Calculated properties

[DFT (r2SCAN)] fluorite PuO2, neutral H_i, 24-atom cell, O-rich (remark: doubtful: it includes the strain energy of another functional's geometry): defect formation enthalpy ΔHf = -0.4 eV
[MACE-MPA-0 (machine-learned potential)] PtPdGe4 in R-3m, rhombohedral, neutral Pd_Pt, 24-atom cell, from the pure elements: defect formation enthalpy ΔHf = 0.3 eV
[DFT (r2SCAN)] Ga8N7P in Cm, monoclinic, neutral Vac_N (site 5 of 5), 32-atom cell, from the pure elements: defect formation enthalpy ΔHf = 3.6 eV
[DFT (LDA)] Y8As4PSe3 in R-3m, rhombohedral, neutral As_Se, 32-atom cell, from the pure elements (remark: doubtful: it includes the strain energy of another functional's geometry): defect formation enthalpy ΔHf = 0.6 eV
[DFT (r2SCAN)] Hf3Zr3NiSb2 in P31m, neutral Sb vacancy, 27-atom cell, from the pure elements: defect formation enthalpy ΔHf = 4.6 eV
[DFT (r2SCAN)] Zr2VPt in P4/mmm, tetragonal, neutral Va_V, 32-atom cell, from the pure elements (remark: doubtful: the cells may be in different spin or electronic states, so their differences needn't come from the stated change): defect formation enthalpy ΔHf = -0.6 eV
[DFT (LDA)] Sn4Ge3 in P1, neutral Ge vacancy (site 6 of 6), 28-atom cell, Sn-rich: defect formation enthalpy ΔHf = 1.9 eV
[hybrid DFT (HSE06)] RhPd4 in R-3m, rhombohedral, neutral Vac_Pd (next to 9 Pd and 3 Rh), 35-atom cell, Pd-rich (remark: doubtful: it includes the strain energy of another functional's geometry): defect formation enthalpy ΔHf = 1.3 eV
[MACE-MPA-0+D3(BJ) (machine-learned potential)] ordered Cd0.75Zn0.25S0.125Se0.875 in P3m1, trigonal, neutral Vac_Se (site 4 of 7), 48-atom cell, from the pure elements: defect formation enthalpy ΔHf = 2.3 eV
[hybrid DFT (HSE06)] Ag2CuAl4 in Imm2, orthorhombic, neutral Vac_Ag (next to 2 Ag, 9 Al and 1 Cu), 35-atom cell, from the pure elements (remark: doubtful: it includes the strain energy of another functional's geometry): defect formation enthalpy ΔHf = 0.5 eV
[DFT (PBEsol)] YLuSc2O6 in R3, rhombohedral, neutral Vac_O (site 2 of 2), 40-atom cell, from the pure elements: defect formation enthalpy ΔHf = 6.7 eV
[DFT (r2SCAN)] ScZnGaAl in Pmmm, neutral Sc-on-Al antisite, 32-atom cell, from the pure elements: defect formation enthalpy ΔHf = 0.5 eV
[DFT (PBEsol)] Hf5TiC3N3 in P3m1, trigonal, neutral Vac_N (site 1 of 3), 36-atom cell, from the pure elements: defect formation enthalpy ΔHf = 2.7 eV
[hybrid DFT (HSE06)] Ca5Bi3O12 in P-62m, hexagonal, neutral Vac_Bi, 40-atom cell, from the pure elements (remark: doubtful: it includes the strain energy of another functional's geometry): defect formation enthalpy ΔHf = 6.7 eV
[DFT (r2SCAN)] MgHgZnS3 in P3m1, trigonal, neutral Zn_i, 48-atom cell, from the pure elements: defect formation enthalpy ΔHf = 1.2 eV
[hybrid DFT (HSE06)] Sr4SbTe3 in Pm-3m, cubic, neutral Vac_Sr (next to 6 Te), 32-atom cell, from the pure elements (remark: doubtful: it includes the strain energy of another functional's geometry): defect formation enthalpy ΔHf = 6.4 eV
[MS-B86bl] ordered Sn0.5Ge0.5Se2 in Pc, monoclinic, neutral Ge_i, 36-atom cell, from the pure elements (remark: doubtful: it includes the strain energy of another functional's geometry): defect formation enthalpy ΔHf = 1.3 eV
[DFT (r2SCAN)] ordered Ta1.5Nb1.5WC2 in P3m1, trigonal, neutral Vac_C (next to 6 Ta), 48-atom cell, from the pure elements: defect formation enthalpy ΔHf = 3.2 eV
[HSE06+D3(BJ)] ordered Hf0.6Zr0.4S1.8Se0.2 in P3m1, trigonal, neutral Se_i, 45-atom cell, from the pure elements (remark: doubtful: it includes the strain energy of another functional's geometry): defect formation enthalpy ΔHf = 1.3 eV
[hybrid DFT (HSE06)] ordered In0.25Al0.75Sb in I-42m, tetragonal, neutral In_Al (site 2 of 2), 32-atom cell, from the pure elements (remark: doubtful: it includes the strain energy of another functional's geometry): defect formation enthalpy ΔHf = 0.2 eV
[r2SCAN+D3(BJ)] AgAsS in Pnma, neutral As-on-S antisite, 48-atom cell, from the pure elements: defect formation enthalpy ΔHf = 1.3 eV
[DFT (r2SCAN)] YScAs2O8 in I-4m2, tetragonal, neutral Y_Sc, 48-atom cell, from the pure elements: defect formation enthalpy ΔHf = -1.0 eV
[PET-OMat-S (machine-learned potential)] ordered Cd0.5Zn0.5Se0.5Te0.5 in I2_12_12_1, orthorhombic, neutral Vac_Se (site 1 of 2), 32-atom cell, from the pure elements: defect formation enthalpy ΔHf = 2.8 eV
[hybrid DFT (HSE06)] NbCo4Al5 in P4/mmm, tetragonal, neutral Vac_Nb, 40-atom cell, from the pure elements (remark: doubtful: it includes the strain energy of another functional's geometry): defect formation enthalpy ΔHf = 1.8 eV